Computed values

compound, system, method, remark, total-energy difference E − E(polar) [meV per 4-atom cell]
"SnS-type SnGeSe2 monolayer, GeSe side up and SnSe side down", "without the polar distortion, lattice held at that of the polar form", PBEsol, not checked against measurements, 53.96
1L-GeSe in the SnS-type phase, "at -2% biaxial strain, in a form that is relaxed from a start with the two planes slid opposite ways, and the metals close together between the chalcogens, on the polar form's lattice", LDA, not checked against measurements, 112.89
monolayer SnS in the SnS-type structure, "at -2% strain along the zigzag axis with the other axis held, in a form that is relaxed from a start with the two planes slid opposite ways, and the metals close together between the chalcogens, on the polar form's lattice", r²SCAN, not checked against measurements, 333.50
monolayer of SnS-type Si2STe whose upper sublayer holds Si and S and whose lower sublayer holds Si and Te, "in a form that is relaxed from a start with the two planes slid opposite ways, and the metals close together between the chalcogens, on the polar form's lattice", LDA, "not checked against measurements; the gap closes away from the polar form, so it's sensitive to the k-mesh; the gap closes, so it's sensitive to the k-mesh", -757.17
1L-GeTe in the SnS-type phase, "in a form that is relaxed from a start with the two planes slid opposite ways, and the metals close together between the chalcogens, on the polar form's lattice", LDA, "not checked against measurements; the gap closes, so it's sensitive to the k-mesh", 150.68
"an SnS-type monolayer of PbGeSSe (Ge and Se above, Pb and S below)", "in a form with no polar shift, on its own relaxed lattice", r2SCAN+rVV10, not checked against measurements, 72.26
monolayer of SnS-type Sn2SSe whose upper sublayer holds Sn and S and whose lower sublayer holds Sn and Se, "in a form that is relaxed from a start with the two planes slid opposite ways, and the metals close together between the chalcogens, on the polar form's lattice", LDA, not checked against measurements, 331.81
"an SnS-type monolayer of SnGeTe2 (Ge and Te above, Sn and Te below)", "in a form with no polar shift, on the polar form's lattice", r2SCAN+rVV10, not checked against measurements, 129.24
"SnS-type SnSiTe2 monolayer, SiTe side up and SnTe side down", "in a form that is relaxed from a start with the two planes slid opposite ways, and the metals close together between the chalcogens, on the polar form's lattice", LDA, not checked against measurements, -153.24
SnS-structured monolayer SnGeSeTe with Ge and Te uppermost and Sn and Se lowermost, "without the polar distortion, lattice held at that of the polar form", PBEsol, not checked against measurements, 2.92
"SnS-type SiGeSe2 monolayer, SiSe side up and GeSe side down", "in a form that is relaxed from a start with the two planes slid opposite ways, and the metals close together between the chalcogens, on the polar form's lattice", LDA, "not checked against measurements; the gap closes, so it's sensitive to the k-mesh", -226.38
1L-SnTe in the SnS-type phase, "at -4% biaxial strain, in a form that is relaxed from a start with the two planes slid opposite ways, and the metals close together between the chalcogens, on the polar form's lattice", LDA, not checked against measurements; it has no polar well, 107.78